Relaxed structures from a DFT study of Pd on Al's site in Al7BN8 (Cm)

They can include metastable forms and reference structures, such as a clean host or a free molecule. Learned potentials proposed many of the starting structures, and made any amorphous part.

A periodic cell (Al41B6N48Pd, charge +1), relaxed in r2SCAN with forces of up to 0.17 eV/Å left:
96
Lattice="9.7657 0 0.0055 4.8829 -9.1373 0.0027 -0.0177 0 -10.5579" pbc="T T T"
Al 14.561 -9.134 -10.508
Al 5.015 -6.098 -10.529
N 12.896 -6.106 -10.522
N 8.012 -3.027 -10.522
Al 9.897 -3.033 -10.523
N 12.637 -9.135 -10.313
Al 2.49 -4.596 -9.65
Al 7.409 -7.651 -9.634
N 5.51 -7.646 -9.627
N 10.374 -4.599 -9.638
N 5.49 -4.533 -9.64
Al 7.373 -4.539 -9.646
Al 2.526 -1.482 -9.637
N 10.389 -1.486 -9.622
N 10.378 -7.492 -9.485
Al 12.277 -7.515 -9.493
N 5.497 -1.64 -9.491
Al 7.396 -1.616 -9.496
Al 4.951 -4.576 -7.858
Al 9.836 -4.557 -7.855
N 7.896 -7.748 -7.774
Al 4.977 -7.595 -7.836
Al 9.789 -7.626 -7.758
N 3.038 -4.684 -7.809
N 7.922 -4.451 -7.806
Al 4.909 -1.507 -7.763
Al 9.859 -1.538 -7.832
N 3.016 -1.389 -7.778
N 12.825 -7.444 -7.708
N 7.942 -1.692 -7.71
N 5.697 -9.134 -7
B 7.317 -9.134 -6.984
N 10.431 -9.135 -6.968
N 5.544 -6.076 -6.986
Al 7.375 -6.079 -6.976
N 10.589 -6.074 -7.003
B 12.237 -6.077 -6.969
Al 2.491 -3.056 -6.979
N 5.707 -3.058 -7.007
B 7.353 -3.059 -6.973
N 10.426 -3.057 -6.982
Al 7.389 0.001 -6.982
N 12.752 -6.056 -5.39
N 7.869 -3.079 -5.392
N 2.979 0.001 -5.395
Al 4.998 -9.135 -5.254
Al 9.758 -9.135 -5.264
N 12.891 -9.136 -5.255
Al 4.882 -6.085 -5.272
N 8.009 -6.083 -5.25
Al 9.878 -6.052 -5.264
Al 4.996 -3.081 -5.268
N 3.127 -3.05 -5.254
Al 9.764 -3.048 -5.268
N 5.493 -7.59 -4.361
Al 7.365 -7.582 -4.387
N 10.372 -7.602 -4.407
Al 12.248 -7.611 -4.445
Al 2.489 -4.528 -4.353
Al 2.481 -1.553 -4.389
N 5.488 -1.53 -4.409
Al 7.364 -1.524 -4.448
N 10.376 -1.542 -4.358
N 5.493 -4.598 -4.337
Al 7.371 -4.606 -4.349
N 10.376 -4.534 -4.334
Al 9.785 -7.549 -2.658
Al 4.902 -1.585 -2.66
N 12.816 -7.764 -2.595
Al 4.983 -7.627 -2.586
Al 4.951 -4.558 -2.566
Al 9.835 -4.576 -2.563
Al 9.868 -1.504 -2.582
N 7.935 -1.375 -2.598
N 7.897 -7.486 -2.535
N 7.915 -4.681 -2.501
N 3.033 -4.456 -2.506
N 3.013 -1.652 -2.536
B 7.287 -0.001 -2.269
N 10.681 -9.135 -2.122
N 5.527 -9.134 -1.67
Al 7.393 -9.136 -1.701
N 5.7 -6.088 -1.733
B 7.327 -6.077 -1.714
N 10.423 -6.116 -1.71
Al 12.267 -6.12 -1.691
B 2.443 -3.052 -1.714
N 5.538 -3.018 -1.713
Al 7.381 -3.016 -1.691
N 10.58 -3.043 -1.728
Pd 10.311 -9.133 -0.111
N 7.861 -6.093 -0.124
N 2.978 -3.041 -0.129
N 8.136 -9.135 0
Al 9.744 -6.079 -0.003
Al 4.86 -3.052 -0.005

A periodic cell (Al41B6N48Pd, charge +1, atomic moments summing to 1.6 μB), relaxed in r2SCAN with forces of up to 0.21 eV/Å left:
96
Lattice="9.7657 0 0.0055 4.8829 -9.1373 0.0027 -0.0177 0 -10.5579" pbc="T T T"
Al 5.013 -6.108 -10.543
N 12.903 -6.089 -10.538
N 8.018 -3.054 -10.539
Al 9.895 -3.033 -10.54
N 3.168 -0.004 -10.52
Pd 5.233 -0.003 -10.548
Al 9.712 0 -10.546
N 5.485 -7.66 -9.639
Al 7.383 -7.631 -9.626
Al 12.261 -7.522 -9.593
Al 2.48 -4.603 -9.646
N 5.486 -4.572 -9.636
N 10.37 -4.569 -9.634
Al 7.362 -4.541 -9.643
Al 7.376 -1.621 -9.595
Al 2.497 -1.512 -9.627
N 10.363 -1.48 -9.636
N 10.38 -7.394 -9.53
N 5.494 -1.747 -9.532
Al 4.945 -4.589 -7.858
Al 9.828 -4.553 -7.856
N 7.899 -7.742 -7.786
Al 4.958 -7.608 -7.847
Al 9.796 -7.61 -7.791
N 12.807 -7.489 -7.781
N 3.028 -4.698 -7.804
N 7.912 -4.446 -7.802
N 7.922 -1.656 -7.783
Al 4.914 -1.529 -7.793
Al 9.838 -1.532 -7.843
N 3.016 -1.4 -7.786
N 5.536 -6.094 -6.992
Al 7.371 -6.085 -6.975
N 10.589 -6.076 -7.004
B 12.218 -6.081 -6.984
Al 2.486 -3.059 -6.975
N 5.703 -3.063 -7.005
B 7.333 -3.061 -6.983
N 10.417 -3.047 -6.99
N 0.816 -0.001 -7.011
B 2.436 -0.006 -6.987
N 5.534 -0.001 -7
Al 7.378 -0.003 -6.98
N 12.746 -6.087 -5.394
N 7.862 -3.057 -5.399
N 2.98 -0.004 -5.401
Al 4.877 -6.096 -5.278
N 8.017 -6.092 -5.254
Al 9.89 -6.073 -5.257
Al 5.008 -3.068 -5.257
N 3.134 -3.05 -5.255
Al 9.76 -3.045 -5.275
Al 0.121 -0.002 -5.259
Al 4.879 -0.002 -5.275
N 8.012 -0.003 -5.257
N 5.498 -7.594 -4.36
Al 7.373 -7.586 -4.378
N 10.38 -7.628 -4.38
Al 12.262 -7.643 -4.382
N 5.496 -4.604 -4.353
Al 7.376 -4.606 -4.364
Al 2.493 -4.538 -4.368
N 10.379 -4.537 -4.352
Al 2.488 -1.557 -4.38
N 5.496 -1.513 -4.38
Al 7.378 -1.501 -4.384
N 10.379 -1.546 -4.357
Al 4.978 -7.627 -2.585
Al 9.809 -7.561 -2.622
Al 4.959 -4.568 -2.584
Al 9.84 -4.573 -2.582
Al 4.926 -1.581 -2.622
Al 9.859 -1.516 -2.583
N 12.826 -7.75 -2.532
N 7.913 -7.492 -2.523
N 7.923 -4.695 -2.518
N 3.041 -4.448 -2.521
N 3.03 -1.652 -2.527
N 7.943 -1.395 -2.535
N 5.773 -0.001 -1.982
B 7.359 -0.001 -1.856
N 5.709 -6.094 -1.742
B 7.329 -6.086 -1.721
N 10.428 -6.094 -1.717
Al 12.272 -6.1 -1.702
B 2.446 -3.062 -1.725
N 5.545 -3.047 -1.718
Al 7.389 -3.044 -1.705
N 10.591 -3.047 -1.738
N 0.66 -0.003 -1.692
Al 2.517 -0.003 -1.713
N 7.854 -6.091 -0.127
N 2.969 -3.052 -0.13
N 7.701 -0.004 -0.102
Al 9.734 -6.027 -0.02
Al 4.849 -3.114 -0.023

A periodic cell (Al41B6N48Pd, charge +3), relaxed in r2SCAN with forces of up to 0.16 eV/Å left:
96
Lattice="9.7657 0 0.0055 4.8829 -9.1373 0.0027 -0.0177 0 -10.5579" pbc="T T T"
Al 14.628 -9.136 -10.534
Al 5.021 -6.088 -10.541
N 12.907 -6.08 -10.531
N 8.024 -3.06 -10.53
Al 9.903 -3.047 -10.536
N 3.219 0 -10.522
N 5.483 -7.649 -9.632
Al 7.372 -7.618 -9.615
N 10.398 -7.478 -9.564
Al 12.329 -7.518 -9.578
Al 2.482 -4.605 -9.63
N 10.368 -4.606 -9.623
N 5.488 -4.533 -9.625
Al 7.365 -4.536 -9.624
N 5.515 -1.661 -9.564
Al 7.446 -1.621 -9.578
Al 2.487 -1.52 -9.618
N 10.362 -1.486 -9.629
N 7.899 -7.738 -7.789
Al 4.969 -7.607 -7.829
Al 9.776 -7.625 -7.758
N 12.813 -7.488 -7.769
N 3.027 -4.704 -7.795
Al 4.937 -4.587 -7.846
Al 9.821 -4.551 -7.843
N 7.911 -4.437 -7.79
N 7.929 -1.652 -7.77
Al 4.894 -1.513 -7.761
Al 9.85 -1.53 -7.825
N 3.016 -1.402 -7.791
N 5.706 -9.136 -7
N 5.537 -6.086 -6.987
Al 7.37 -6.076 -6.964
N 10.592 -6.093 -7.018
B 12.229 -6.083 -6.98
Al 2.486 -3.066 -6.968
B 7.345 -3.059 -6.983
N 10.419 -3.05 -6.985
N 5.709 -3.044 -7.022
B 2.43 -0.003 -6.976
N 5.54 0 -6.99
Al 7.387 -0.002 -6.966
N 12.737 -6.087 -5.392
N 7.855 -3.054 -5.394
N 2.98 -0.002 -5.403
Al 4.873 -6.091 -5.273
Al 5.012 -3.059 -5.251
N 3.143 -3.041 -5.253
Al 9.756 -3.046 -5.27
Al 4.874 0 -5.263
Al 5.004 -9.136 -5.248
N 8.027 -6.097 -5.248
Al 9.896 -6.079 -5.248
N 8.016 -0.001 -5.249
N 5.487 -7.588 -4.352
Al 7.358 -7.585 -4.384
N 10.391 -7.642 -4.351
Al 12.277 -7.644 -4.374
N 5.498 -4.596 -4.354
Al 7.377 -4.609 -4.363
Al 2.496 -4.531 -4.367
N 10.382 -4.54 -4.352
Al 2.474 -1.555 -4.386
N 5.507 -1.495 -4.354
Al 7.393 -1.496 -4.377
N 10.369 -1.547 -4.349
Al 4.984 -7.619 -2.577
Al 9.772 -7.516 -2.63
Al 4.957 -4.567 -2.587
Al 9.841 -4.569 -2.585
Al 4.889 -1.62 -2.632
Al 9.869 -1.516 -2.574
N 12.82 -7.761 -2.512
N 7.903 -7.492 -2.523
N 7.921 -4.698 -2.51
N 3.038 -4.442 -2.513
N 3.018 -1.65 -2.524
N 7.94 -1.382 -2.515
N 5.778 0.001 -1.889
B 7.415 -0.004 -1.838
N 5.55 -9.136 -1.68
N 5.709 -6.082 -1.736
B 7.319 -6.068 -1.72
N 10.43 -6.097 -1.707
Al 12.277 -6.093 -1.696
B 2.438 -3.07 -1.724
N 10.59 -3.053 -1.73
N 5.546 -3.039 -1.708
Al 7.394 -3.048 -1.697
Al 2.513 -0.001 -1.729
N 7.845 -6.093 -0.116
N 2.96 -3.047 -0.118
N 7.708 -0.002 -0.093
Pd 10.181 -9.136 -0.005
Al 9.71 -6.018 -0.036
Al 4.826 -3.118 -0.036

A periodic cell (Al41B6N48Pd, charge -3), relaxed in r2SCAN with forces of up to 0.36 eV/Å left:
96
Lattice="9.7657 0 0.0055 4.8829 -9.1373 0.0027 -0.0177 0 -10.5579" pbc="T T T"
Al 4.983 -6.082 -10.546
N 12.888 -6.098 -10.546
Al 9.867 -3.058 -10.541
N 8.007 -3.045 -10.548
N 2.684 -0.003 -10.441
Al 12.23 -7.62 -9.678
Al 2.472 -4.62 -9.669
N 5.478 -4.55 -9.651
Al 7.355 -4.524 -9.668
Al 7.348 -1.523 -9.682
N 5.447 -7.585 -9.606
Al 7.334 -7.608 -9.611
N 10.361 -4.591 -9.648
N 10.33 -1.553 -9.603
Al 2.451 -1.534 -9.613
N 10.426 -7.474 -9.539
N 5.543 -1.666 -9.542
Al 4.926 -7.594 -7.854
Al 9.838 -7.637 -7.865
Al 4.949 -4.565 -7.878
Al 9.833 -4.576 -7.876
Al 4.957 -1.504 -7.867
Al 9.809 -1.547 -7.851
N 7.908 -7.733 -7.77
N 12.794 -7.498 -7.775
N 3.027 -4.699 -7.815
N 7.91 -4.446 -7.813
N 7.911 -1.647 -7.778
N 3.027 -1.411 -7.772
N 5.529 -6.078 -6.996
Al 7.372 -6.083 -6.986
N 10.58 -6.082 -6.983
B 12.2 -6.111 -6.993
Al 2.489 -3.061 -6.988
N 5.698 -3.057 -6.986
N 10.412 -3.063 -6.993
B 7.318 -3.034 -6.996
N 0.807 -0.001 -7.023
B 2.449 -0.004 -7
N 5.531 -0.001 -6.964
Al 7.367 -0.003 -6.969
N 12.74 -6.099 -5.39
N 7.857 -3.045 -5.395
N 2.987 -0.004 -5.397
Al 4.87 -6.092 -5.282
N 8.016 -6.069 -5.27
N 3.133 -3.074 -5.272
Al 9.753 -3.05 -5.279
Al 0.121 -0.002 -5.262
Al 9.889 -6.091 -5.239
Al 5.007 -3.05 -5.243
Al 4.887 -0.002 -5.249
N 8.004 -0.003 -5.234
N 5.521 -7.586 -4.404
Al 7.393 -7.572 -4.386
N 5.497 -4.605 -4.353
Al 7.377 -4.597 -4.36
Al 2.494 -4.547 -4.363
Al 2.51 -1.572 -4.389
N 10.404 -1.556 -4.402
Al 12.24 -7.652 -4.326
N 10.351 -7.624 -4.336
N 10.38 -4.536 -4.349
N 5.47 -1.517 -4.339
Al 7.359 -1.493 -4.329
N 12.938 -7.672 -2.561
Al 5.041 -7.611 -2.605
N 7.866 -7.426 -2.57
Al 9.842 -4.596 -2.568
Al 4.959 -4.544 -2.571
N 2.985 -1.718 -2.574
N 8.057 -1.477 -2.565
Al 9.924 -1.531 -2.603
Al 9.827 -7.676 -2.469
N 7.932 -4.688 -2.531
N 3.05 -4.457 -2.533
Al 4.946 -1.466 -2.473
N 6.064 -0.001 -2.073
N 0.704 -0.002 -1.784
B 7.493 0 -1.761
N 5.72 -6.07 -1.739
B 7.338 -6.094 -1.737
N 10.452 -6.091 -1.724
Al 12.292 -6.11 -1.715
N 10.604 -3.068 -1.734
B 2.455 -3.049 -1.738
N 5.57 -3.05 -1.726
Al 7.409 -3.034 -1.717
Al 2.587 -0.004 -1.687
Pd 4.738 -0.003 -0.48
N 7.867 -6.08 -0.122
N 2.985 -3.063 -0.123
N 7.981 -0.003 -0.148
Al 9.776 -6.154 0.001
Al 4.893 -2.987 -0.001
Al 0.145 -0.001 -0.012

A periodic cell (Al41B6N48Pd, charge -2, atomic moments summing to 0.8 μB), relaxed in r2SCAN with forces of up to 0.25 eV/Å left:
96
Lattice="9.7657 0 0.0055 4.8829 -9.1373 0.0027 -0.0177 0 -10.5579" pbc="T T T"
Al 4.984 -6.089 -10.547
Al 9.868 -3.052 -10.543
N 2.701 -0.003 -10.426
Al 12.229 -7.611 -9.685
Al 2.474 -4.619 -9.666
Al 7.356 -4.525 -9.664
Al 7.345 -1.533 -9.687
N 5.434 -7.596 -9.609
Al 7.315 -7.605 -9.6
N 10.409 -7.463 -9.569
N 5.481 -4.562 -9.648
N 10.364 -4.58 -9.645
N 5.526 -1.678 -9.571
Al 2.434 -1.538 -9.602
N 10.317 -1.544 -9.605
Al 4.922 -7.594 -7.852
Al 9.831 -7.632 -7.874
Al 4.948 -4.572 -7.875
Al 9.832 -4.568 -7.872
Al 4.95 -1.509 -7.876
N 7.907 -7.735 -7.772
N 12.787 -7.495 -7.788
N 3.027 -4.696 -7.814
N 7.911 -4.449 -7.812
N 7.904 -1.65 -7.791
Al 9.805 -1.547 -7.848
N 3.026 -1.409 -7.774
N 5.534 -6.082 -6.995
Al 7.377 -6.086 -6.979
N 10.584 -6.083 -6.997
B 12.206 -6.108 -7.002
Al 2.494 -3.057 -6.98
N 5.701 -3.057 -6.999
N 10.417 -3.058 -6.991
B 7.323 -3.037 -7.004
N 0.808 -0.001 -7.022
B 2.447 -0.004 -7.003
N 5.529 -0.002 -6.985
Al 7.366 -0.004 -6.982
N 12.749 -6.095 -5.397
N 7.867 -3.049 -5.4
N 2.991 -0.003 -5.396
Al 4.881 -6.094 -5.282
N 8.024 -6.08 -5.259
Al 9.899 -6.09 -5.251
N 3.141 -3.061 -5.26
Al 5.016 -3.052 -5.253
Al 9.764 -3.048 -5.278
Al 0.134 -0.001 -5.262
Al 4.891 -0.002 -5.267
N 8.018 -0.003 -5.252
N 5.529 -7.587 -4.387
Al 7.404 -7.581 -4.372
N 10.375 -7.628 -4.353
Al 12.261 -7.647 -4.354
N 5.505 -4.604 -4.357
Al 7.385 -4.599 -4.362
Al 2.503 -4.544 -4.366
N 10.388 -4.538 -4.354
Al 2.521 -1.56 -4.374
N 10.412 -1.553 -4.385
N 5.493 -1.512 -4.357
Al 7.38 -1.497 -4.356
N 12.904 -7.686 -2.561
Al 5.012 -7.614 -2.602
Al 4.969 -4.554 -2.578
Al 9.852 -4.587 -2.576
N 8.023 -1.462 -2.565
Al 9.896 -1.527 -2.599
Al 9.866 -7.641 -2.521
N 7.914 -7.47 -2.533
N 7.939 -4.699 -2.529
N 3.057 -4.445 -2.532
N 3.033 -1.671 -2.535
Al 4.985 -1.502 -2.525
N 5.988 -0.001 -1.995
N 0.673 -0.002 -1.765
B 7.459 -0.002 -1.766
N 5.727 -6.085 -1.742
B 7.348 -6.099 -1.719
N 10.451 -6.085 -1.724
Al 12.291 -6.098 -1.717
N 5.568 -3.057 -1.725
N 10.611 -3.054 -1.738
B 2.465 -3.045 -1.721
Al 7.408 -3.046 -1.719
Al 2.524 -0.002 -1.674
Pd 4.734 0 -0.358
N 7.947 -0.004 -0.155
N 7.865 -6.084 -0.118
N 2.983 -3.059 -0.121
Al 9.77 -6.116 -0.001
N 12.907 -6.094 0.006
Al 4.888 -3.027 -0.002
N 8.025 -3.049 0.004
Al 0.094 -0.002 -0.001

A periodic cell (Al41B6N48Pd, atomic moments summing to 0.8 μB), relaxed in r2SCAN with forces of up to 0.19 eV/Å left:
96
Lattice="9.7657 0 0.0055 4.8829 -9.1373 0.0027 -0.0177 0 -10.5579" pbc="T T T"
Al 5.019 -6.119 -10.528
N 12.903 -6.109 -10.526
N 8.02 -3.029 -10.527
Al 9.901 -3.018 -10.525
N 3.218 -0.001 -10.535
Al 9.668 0.001 -10.492
N 7.767 -0.001 -10.267
Al 2.493 -4.598 -9.654
Al 7.375 -4.542 -9.651
N 5.522 -7.652 -9.621
Al 7.423 -7.651 -9.631
N 5.498 -4.573 -9.643
N 10.382 -4.564 -9.641
Al 2.538 -1.488 -9.633
N 10.402 -1.485 -9.617
Al 12.247 -7.512 -9.498
N 10.379 -7.388 -9.482
N 5.496 -1.748 -9.484
Al 7.365 -1.627 -9.5
Al 4.962 -4.58 -7.863
Al 9.846 -4.557 -7.86
N 7.905 -7.748 -7.768
Al 4.974 -7.596 -7.84
Al 9.807 -7.61 -7.782
N 3.045 -4.679 -7.81
N 7.93 -4.461 -7.808
Al 4.926 -1.526 -7.784
Al 9.856 -1.541 -7.836
N 3.024 -1.391 -7.77
N 12.823 -7.436 -7.706
N 7.939 -1.705 -7.708
N 5.549 -6.082 -6.983
Al 7.381 -6.085 -6.974
N 10.596 -6.061 -6.987
B 12.237 -6.08 -6.965
Al 2.498 -3.054 -6.977
N 5.713 -3.075 -6.988
B 7.354 -3.059 -6.967
N 10.431 -3.054 -6.979
N 0.818 0.001 -7.003
B 2.447 -0.002 -6.988
N 5.551 0.001 -6.99
Al 7.392 -0.001 -6.994
N 12.762 -6.058 -5.384
N 7.879 -3.081 -5.386
N 2.985 -0.001 -5.393
Al 4.89 -6.091 -5.27
Al 9.881 -6.05 -5.263
Al 4.998 -3.087 -5.264
Al 9.773 -3.046 -5.266
Al 0.121 0.001 -5.259
Al 4.884 0.001 -5.278
N 8.01 0 -5.262
N 8.011 -6.085 -5.245
N 3.129 -3.053 -5.248
N 5.505 -7.596 -4.358
Al 7.38 -7.587 -4.376
N 10.371 -7.6 -4.414
Al 12.246 -7.613 -4.443
Al 2.496 -1.552 -4.379
N 5.489 -1.536 -4.416
Al 7.364 -1.525 -4.446
N 10.388 -1.54 -4.356
N 5.499 -4.605 -4.335
Al 7.376 -4.607 -4.346
Al 2.494 -4.532 -4.349
N 10.382 -4.532 -4.333
N 12.825 -7.76 -2.601
Al 4.987 -7.635 -2.582
Al 9.811 -7.566 -2.642
Al 4.958 -4.563 -2.566
Al 9.841 -4.573 -2.564
Al 4.927 -1.57 -2.644
Al 9.87 -1.502 -2.58
N 7.943 -1.379 -2.603
N 7.911 -7.49 -2.526
N 7.923 -4.68 -2.504
N 3.041 -4.459 -2.507
N 3.027 -1.65 -2.529
B 7.264 -0.002 -2.28
N 10.691 -9.136 -2.152
N 5.706 -6.095 -1.735
B 7.337 -6.085 -1.706
N 10.43 -6.104 -1.718
Al 12.271 -6.126 -1.691
B 2.453 -3.054 -1.709
N 5.547 -3.032 -1.719
Al 7.387 -3.014 -1.693
N 10.588 -3.039 -1.732
N 0.645 0.001 -1.663
Al 2.518 -0.001 -1.685
N 7.87 -6.089 -0.132
N 2.987 -3.05 -0.135
Pd 5.375 -0.001 -0.052
Al 9.759 -6.056 -0.002
Al 4.874 -3.08 -0.003

A periodic cell (Al41B6N48Pd, atomic moments summing to 2.5 μB), relaxed in r2SCAN with forces of up to 0.16 eV/Å left:
96
Lattice="9.7657 0 0.0055 4.8829 -9.1373 0.0027 -0.0177 0 -10.5579" pbc="T T T"
Al 5.012 -6.109 -10.529
N 12.904 -6.099 -10.533
N 8.022 -3.039 -10.536
Al 9.895 -3.027 -10.525
N 3.029 0 -10.512
Al 9.737 0.001 -10.481
N 7.892 -0.001 -10.333
Al 2.492 -4.604 -9.65
N 5.51 -7.622 -9.607
Al 7.379 -7.634 -9.622
Al 12.286 -7.553 -9.552
N 5.498 -4.568 -9.638
N 10.381 -4.569 -9.635
Al 7.375 -4.535 -9.648
Al 7.403 -1.584 -9.555
Al 2.496 -1.504 -9.624
N 10.392 -1.513 -9.604
N 10.415 -7.41 -9.525
N 5.531 -1.725 -9.528
Al 4.961 -4.582 -7.86
Al 9.844 -4.554 -7.857
N 7.917 -7.742 -7.773
Al 4.962 -7.593 -7.839
Al 9.82 -7.61 -7.806
N 3.044 -4.684 -7.806
N 7.928 -4.455 -7.804
Al 4.938 -1.527 -7.809
Al 9.844 -1.544 -7.836
N 3.036 -1.397 -7.776
N 12.814 -7.442 -7.723
N 7.93 -1.698 -7.726
N 5.703 -9.136 -7.007
N 5.55 -6.083 -6.978
Al 7.385 -6.086 -6.973
N 10.595 -6.069 -6.994
B 12.235 -6.088 -6.977
Al 2.502 -3.053 -6.975
N 5.712 -3.067 -6.996
B 7.352 -3.052 -6.979
N 10.432 -3.053 -6.975
B 2.452 -0.002 -6.995
N 5.551 0.001 -7
Al 7.393 -0.001 -6.996
N 12.758 -6.066 -5.384
N 7.876 -3.073 -5.386
N 2.986 -0.001 -5.395
Al 4.889 -6.089 -5.269
Al 9.887 -6.063 -5.261
Al 5.005 -3.074 -5.262
Al 9.772 -3.048 -5.266
Al 0.129 0.001 -5.261
Al 4.882 0 -5.287
N 8.018 0 -5.265
N 8.016 -6.088 -5.243
N 3.134 -3.05 -5.246
N 5.503 -7.593 -4.355
Al 7.38 -7.587 -4.372
N 10.379 -7.618 -4.397
Al 12.255 -7.623 -4.432
Al 2.497 -4.533 -4.352
Al 2.496 -1.551 -4.374
N 5.496 -1.519 -4.399
Al 7.373 -1.515 -4.434
N 10.386 -1.542 -4.353
N 5.501 -4.6 -4.34
Al 7.379 -4.606 -4.349
N 10.384 -4.537 -4.338
N 12.819 -7.762 -2.586
Al 4.98 -7.633 -2.579
Al 9.812 -7.564 -2.631
Al 4.961 -4.566 -2.57
Al 9.844 -4.572 -2.568
Al 4.929 -1.576 -2.633
Al 9.864 -1.504 -2.576
N 7.939 -1.378 -2.588
N 7.916 -7.495 -2.521
N 7.927 -4.683 -2.508
N 3.045 -4.457 -2.511
N 3.032 -1.645 -2.523
B 7.311 -0.002 -2.167
N 5.812 0 -2.046
N 5.71 -6.095 -1.733
B 7.34 -6.085 -1.702
N 10.431 -6.1 -1.718
Al 12.272 -6.117 -1.692
B 2.457 -3.054 -1.704
N 5.549 -3.037 -1.72
Al 7.389 -3.023 -1.694
N 10.592 -3.04 -1.73
N 0.634 0.001 -1.683
Al 2.485 -0.001 -1.685
Pd 10.088 -9.136 -0.064
N 7.876 -6.086 -0.128
N 2.992 -3.052 -0.131
Al 9.763 -6.052 -0.001
Al 4.879 -3.084 -0.002

A periodic cell (Al41B6N48Pd, charge +2, atomic moments summing to 0.8 μB), relaxed in r2SCAN with forces of up to 0.14 eV/Å left:
96
Lattice="9.7657 0 0.0055 4.8829 -9.1373 0.0027 -0.0177 0 -10.5579" pbc="T T T"
Al 14.571 -9.135 -10.511
Al 5.022 -6.097 -10.536
N 12.905 -6.098 -10.529
N 8.02 -3.038 -10.53
Al 9.903 -3.036 -10.532
N 3.247 0.001 -10.542
N 12.616 -9.136 -10.346
N 5.502 -7.647 -9.628
Al 7.396 -7.64 -9.63
Al 2.49 -4.599 -9.646
N 10.374 -4.602 -9.637
N 5.491 -4.532 -9.638
Al 7.372 -4.538 -9.642
Al 2.511 -1.494 -9.632
N 10.38 -1.487 -9.624
N 10.395 -7.473 -9.526
Al 12.311 -7.505 -9.506
N 5.513 -1.658 -9.531
Al 7.429 -1.629 -9.508
Al 4.95 -4.578 -7.856
Al 9.834 -4.555 -7.853
N 7.901 -7.742 -7.785
Al 4.981 -7.597 -7.831
Al 9.785 -7.624 -7.766
N 3.038 -4.691 -7.809
N 7.923 -4.445 -7.806
Al 4.903 -1.51 -7.769
Al 9.863 -1.537 -7.827
N 3.02 -1.394 -7.788
N 12.827 -7.449 -7.717
N 7.943 -1.688 -7.719
N 5.706 -9.135 -7.003
N 10.433 -9.135 -6.988
N 5.548 -6.076 -6.987
Al 7.378 -6.075 -6.975
N 10.594 -6.084 -7.014
B 12.242 -6.08 -6.974
Al 2.495 -3.061 -6.978
B 7.359 -3.057 -6.976
N 10.43 -3.057 -6.984
N 5.712 -3.048 -7.017
B 2.439 0.001 -6.989
Al 7.394 0.001 -6.983
N 12.751 -6.061 -5.393
N 7.868 -3.076 -5.395
N 2.982 0.001 -5.404
Al 5.004 -9.135 -5.257
Al 9.759 -9.136 -5.273
N 12.897 -9.136 -5.258
Al 4.883 -6.084 -5.275
N 8.019 -6.091 -5.252
Al 9.887 -6.064 -5.263
Al 5.004 -3.07 -5.265
N 3.137 -3.044 -5.255
Al 9.766 -3.05 -5.272
N 5.493 -7.59 -4.361
Al 7.364 -7.584 -4.389
N 10.383 -7.623 -4.388
Al 12.262 -7.617 -4.439
Al 7.377 -4.61 -4.356
Al 2.495 -4.526 -4.36
Al 2.481 -1.551 -4.391
N 5.5 -1.51 -4.39
Al 7.379 -1.518 -4.441
N 10.376 -1.543 -4.359
N 5.498 -4.594 -4.348
N 10.382 -4.539 -4.345
Al 9.777 -7.533 -2.652
Al 4.894 -1.6 -2.654
N 12.818 -7.769 -2.58
Al 4.993 -7.628 -2.585
Al 4.957 -4.561 -2.579
Al 9.839 -4.572 -2.577
Al 9.877 -1.506 -2.583
N 7.937 -1.368 -2.582
N 7.899 -7.489 -2.53
N 7.92 -4.685 -2.507
N 3.038 -4.452 -2.51
N 3.016 -1.649 -2.533
B 7.327 -0.001 -2.205
N 10.684 -9.135 -2.026
N 5.534 -9.136 -1.667
N 5.703 -6.086 -1.738
B 7.325 -6.075 -1.72
N 10.427 -6.11 -1.716
Al 12.271 -6.11 -1.694
B 2.442 -3.06 -1.721
N 5.544 -3.023 -1.717
Al 7.387 -3.027 -1.697
N 10.585 -3.046 -1.734
Al 2.513 0.001 -1.707
N 7.854 -6.092 -0.126
N 2.971 -3.043 -0.129
Pd 10.285 -9.13 -0.047
Al 9.728 -6.046 -0.027
Al 4.844 -3.086 -0.027
